First-principles data

crystal  space group  system  theory  remark  result
V_O in amorphous In-Ga-Zn-O (In:Ga:Zn = 3:1:1 at. ratio)  -  -  HSE06 (relaxed in HSE06) + transition-state theory with r2SCAN prefactors  a learned potential made the glass; not checked against measurements  standard deviation over samples of the activation energy of the defect's diffusivity at charge +2, 100 to 400 °C 0.28 eV
the gas-phase dissociation SiCl3(hmds)⁺ → SiCl3 + hmds⁺ (rearranged)  -  hmds: bis(trimethylsilyl)amido  ωB97M-V//ωB97X-D3(BJ)  not checked against measurements  energy of dissociation at 0 K 1.70 eV
tetragonal IrO2  #136  Ar bound to the O vacancy, Ar coordination: 3 Ir + 6 O  RPBE on rescaled r2SCAN geometries  not checked against measurements  binding energy Eb between the vacancy and the Ar interstitial (zero-point vibrations omitted, positive if binding is favourable) 3.88 eV; Eb(Ar–vacancy) for interstitial Ar (positive = bound, incl. r²SCAN ZPE) 3.89 eV
gaseous Co(NMe2)2  -  name: bis(dimethylamido)cobalt  G0W0@ωB97X-D3(BJ)//ωB97X-D3(BJ)  not checked against measurements  negative of the energy of occupied level 7 relative to vacuum, counted from the highest, degenerate levels grouped 9.8 eV; negative of the energy of occupied level 8 relative to vacuum, counted from the highest, degenerate levels grouped 10.6 eV; negative of the energy of occupied level 9 relative to vacuum, counted from the highest, degenerate levels grouped 10.8 eV; negative of the energy of occupied level 10 relative to vacuum, counted from the highest, degenerate levels grouped 11.2 eV; negative of the energy of occupied level 11 relative to vacuum, counted from the highest, degenerate levels grouped 12.0 eV; negative of the energy of occupied level 12 relative to vacuum, counted from the highest, degenerate levels grouped 12.2 eV
reaction Rh(EtCp)(chd)* → Rh(cyclo[C(CHCH3)CHCHCHCH])(chd)* + H* on Rh(211)  -  chd: 1,3-cyclohexadiene  RPBE//rev-vdW-DF2  an adsorbate's ring lies on the surface, and has nearly left its metal  activation barrier relative to the adsorbed reactant 0.87 eV
SiO2(101) (α-cristobalite, 4.9 single silanols/nm²)  -  band of the O-H stretch of weakly hydrogen-bonded OH bonded to Si (the higher in wavenumber of 2 such; 4 modes per cell) at the reacting site after the step O-MoOCl3* + H2O → O-MoOCl2(OH)* + HCl (earlier: MoOCl4 binds at O-H and loses Cl as HCl), 1.6 nm² per periodic cell  rev-vdW-DF2  the product may have lower forms  mean internuclear distance r of the bonds taking part in the stretch 0.978 Å
CH3CHI* on I-precovered Ru(0001), 4.9 I nm⁻²  -  slab cell with a surface area of 1.02 nm²  rev-vdW-DF2  -  d(C_ads–Ru_surf), shortest 2.11 Å; d(I_ads–Ru_surf), shortest 2.70 Å; d(C–H) in the adsorbate 1.10 Å; internal C-C bond length of the adsorbate 1.51 Å; d(C–I) in the adsorbate 2.30 Å
sapphire (Al2O3)  -  Nb replacing Al, charge 0, spin 1, about C3 symmetry, nucleus: Al with 6 O at 1.82 to 1.99 Å, 3.24 Å from the atom with the most spin, mean of 3 alike  HSE  -  e²qQ/h of ²⁷Al -3.52 MHz; asymmetry parameter η 0.87; Voronoi atomic spin population ρ 0.005 electrons; l = 0 projected spin population in the atom's PAW sphere 0.002 electrons; integrated p spin density inside the atomic PAW sphere 0.001 electrons; d-orbital spin population in the atom's PAW sphere 0.001 electrons
monoclinic ZrO2  -  Te replacing O, q = -1, S = 1/2, 3-fold coordinated O site with a mean Zr–O distance of 2.09 Å, approximate C1 symmetry  r2SCAN on HSE06 geometries  -  N↑ − N↓ summed over all O atoms 0.27 electrons; N↑ − N↓ summed over all Te atoms 0.01 electrons; N↑ − N↓ summed over all Zr atoms 0.72 electrons
Ti60W15N25 in amorphous form  -  formed by rapid cooling of the melt  GGA-PBEsol  a learned potential made the glass  typical nearest-neighbor distance rNN among W atoms 2.67 Å; W-to-closest-N separation (typ.) 2.17 Å; W-to-closest-Ti separation (typ.) 2.59 Å; typical nearest-neighbor distance rNN among N atoms 2.88 Å; N-to-closest-Ti separation (typ.) 2.00 Å; typical nearest-neighbor distance rNN among Ti atoms 2.70 Å
elementary step Ni(CH2CHCH2)* + O* → Ni(CH2CHCH)* + OH* on Ni(111)  -  -  rev-vdW-DF2  this method puts whole depositions too far uphill  reaction energy at infinite separation of the adsorbed species 0.14 eV
m-HfO2  -  defect pair of Sc replacing Hf and a Li interstitial, charge 0, atom: O with 2 Hf at 2.05 to 2.12 Å, 1 Li at 2.09 Å and 1 Sc at 2.12 Å, 2.1 Å from the defect  HSE06 ΔSCF on r2SCAN geometries  such values missed their lab check  O 1s XPS chemical shift vs. the equivalent site in the defect-free crystal -0.23 eV; ΔEB(O 1s) relative to the perfect-crystal O site average -0.49 eV
the gas-phase dissociative ionization e⁻ + Sc(NH2)(NEtMe)2 → Sc(NH2)(NEtMe) + NEtMe⁺ (rearranged) + 2 e⁻  -  -  r2SCAN-D4//ωB97X-D3(BJ)  not checked against measurements  thermochemical threshold at 0 K 8.88 eV
BAs (F-43m) with Se on 1.56% of the As sites (5.7×10²⁰ cm⁻³)  -  periodic array of neutral dopants, at the undoped r2SCAN lattice, no spin-orbit coupling  r²SCAN  not checked against measurements  v_doped/v_undoped (band velocity at the Fermi surface, supercell folding corrected) 0.96; Bloch spectral weight of the unfolded band at the Fermi level EF 80 %; Se-derived fraction of the band at the Fermi level EF 5.6 %; band weight on replaced host atom (undoped, at FS) 0.9 %
cubic AlSb  #216  Ge_Al substitutional defect at a 90° Shockley partial with Al core, Burgers vector 1/6⟨112⟩, line along ⟨110⟩, glide plane (111), core structure: glide set, with the double-period reconstruction, one defect per 17.5 Å of line  r²SCAN  this method missed its lab check in Si; includes the potential of a charged line, which depends on the cell  segregation energy to the dislocation with EF at VBM + 0.31 eV, sign chosen so that positive means attraction 1.02 eV; segregation energy to the dislocation with EF at VBM + 0.85 eV, sign chosen so that positive means attraction 1.02 eV
reaction AlH(dmap)* → Al(dmap)* + H* on Al-terminated Ni2Al3(10-11)  -  dmap: 1-dimethylamino-2-propoxide  harmonic transition-state theory on r2SCAN+rVV10//rev-vdW-DF2  the same calculation in rev-vdW-DF2 missed its lab check on barriers  log10 of the forward rate constant in s⁻¹ at 200 °C 7.7; log10 of the forward rate constant in s⁻¹ at 300 °C 8.6; log10 of the forward rate constant in s⁻¹ at 400 °C 9.3; log10 of the reverse reaction rate per site in s⁻¹ at unit coverages and 300 °C 9.1
AlSb:Si (F-43m, N_Si = 2.7×10²⁰ cm⁻³, 1.56% of Sb sites)  -  neutral dopants in a periodic supercell, lattice constants fixed at the undoped r2SCAN+rVV10 values, without SOC  LAK on r2SCAN geometries  not checked against measurements  cell volume times rms matrix element of the dopant potential between valence states separated by 0.44 Å⁻¹ and lying 0.16 eV from the band edge 31 eV Å³
neutral Si–N hydrolysis of Si(NH2)2(OH)-NHSiH3 (Si3N4 cluster model) in water  -  without additional explicit water molecules, etchant 1 mol L⁻¹, associative route  LC-ωPBE-D3(BJ)/SMD//B3LYP-D4  this method missed its lab check  Gibbs free energy of association of the separated reactants into the reactant complex at 25 °C 6.3 kJ/mol; relative Gibbs energy of TS1 (Si-O bond forming and H transfer, 25 °C, separated reactants taken as zero) 94.0 kJ/mol; ΔGIM relative to the sum of the isolated reactants (adduct intermediate, T = 25 °C) -8.4 kJ/mol; ΔG_TS2 (Si-N breaking + H transfer, T = 25 °C, relative to the free reactants) 88.8 kJ/mol; ΔGPC relative to isolated reactants (T = 25 °C) -18.9 kJ/mol
tetragonal CuAl2  #140  suspended (100)-oriented film, 1.1 nm in thickness,, ordered nitrogen adsorption at 3.5 atoms/nm² on the upper face of a slab of 11 atomic planes, each side ending in Al initially 1.09 Å from the Al plane beneath  RPBE on rescaled r2SCAN geometries  this method missed its lab check on elements' work functions; partly reconstructed from the ideal cut  work function Φ averaged over both faces 4.02 eV
Si (Fd-3m) with Be on 1.56% of the Si sites (7.7×10²⁰ cm⁻³)  -  periodic array of neutral dopants, at the undoped r2SCAN lattice, no spin-orbit coupling  TASK on r2SCAN geometries  not checked against measurements  energy shift of the top of the valence band on doping, with the cores of the host atoms lined up 0.237 eV; unfolded spectral weight of the valence band maximum 91 %; Be contribution to the valence band maximum 4.8 %; ΔE_CBM (doped minus undoped, host cores aligned) 0.109 eV; band-unfolding weight of the CBM state 99 %; projection of the CBM state onto Be 0.5 %
vitreous Si2N2O  -  reaction Si-N + H2S → Si-SH + H-N of one molecule with one Si-N bond, attack on Si bonded to 1 O and 3 N, at one 1.72 Å bond chosen for a low-energy TS, the leaving N linking 3 Si with angles of 87° and 122° to that bond  PBE0-D3(BJ) on r2SCAN+rVV10 geometries  barely checked against measurements; a learned potential made the glass; probably about 0.2 eV too low, to judge by coupled cluster on molecules; the attacked bond doesn't fully break  ETS (vs. free gas + empty glass) 1.01 eV; ΔE‡ relative to the molecule's lowest minimum beside the bond 0.89 eV
interstitial Re in amorphous Cu50Zr50  -  largest interstitial voids as initial sites, relaxed, arithmetic mean over sites  PBEsol on r2SCAN geometries  not checked against measurements; a learned potential made the glass  E_sol vs. bulk Re 0.32 eV; saddle-point solution energy of the lowest-barrier hop vs. bulk Re 1.14 eV
the reaction MoO2Cl2(g) + 4 CH3OH(g) → Mo(s) + 4 CO(g) + 5 H2(g) + 2 HCl(g) + 2 H2O(g)  -  -  optB88-vdW//rev-vdW-DF2  this method missed its lab check, putting depositions too far uphill  E_elec(products) − E_elec(reactants) 6.77 eV; free energy change of the reaction at 200 °C, 1 bar of each gas 0.49 eV; free energy change of the reaction at 300 °C, 1 bar of each gas -0.52 eV; free energy change of the reaction at 400 °C, 1 bar of each gas -1.55 eV
orthorhombic TiSi2  #70  Sc diffusion via vacancies, Ti-site substitutional–vacancy pair, vacancy also on the Ti site, a shortest and c longest axis  PBEsol on r2SCAN geometries  the same calculation in r2SCAN missed its lab check; an upper bound  activation energy for diffusion with a frozen-in vacancy concentration 3.85 eV